Task: estimate the r²SCAN+D4 result for the (01-12) surface of Ga2ZrI6 (R-3).
Answer: surface energy 0.15 J/m2

Task: estimate the r2SCAN result for a (101)-oriented surface of YPdSn (Pnma).
Answer: surface energy 1.07 J/m2

Task: estimate the r2SCAN result for a (101)-oriented surface of CeZnGeO (P4/nmm).
Answer: surface energy 1.08 J/m2

Q: What does r2SCAN give for a (112)-oriented surface of HfCuGe$_2$ (P4/nmm)?
A: The surface energy is 1.52 J/m2.